DFT results

| Formula | Case | Method | C 2p share of the orbital emptied by vertical ionization [%] | Pt 5d share of the orbital emptied by vertical ionization [%] | H 1s share of the orbital emptied by vertical ionization [%] | O 2p share of the orbital emptied by vertical ionization [%] | Root-mean-square radius of the orbital emptied by vertical ionization [Å] |
|---|---|---|---|---|---|---|---|
| gaseous Pt(C2Me2)(CO)2 | name: (2-butyne)dicarbonylplatinum | ωB97M-V//ωB97X-D3(BJ) | 60 | 28 | 6 | 4 | 1.9 |